Computed values

SrCaPt3Zn (R3m) (at 10 GPa) was studied in DFT-r2SCAN, where its density of states within about 0.2 eV of the Fermi level equals 0.250 states/eV per atom.
Within DFT-HSE06, YRu2GeP (I4mm) is found to have a density of states within about 0.2 eV of the Fermi level of 0.273 states/eV per atom.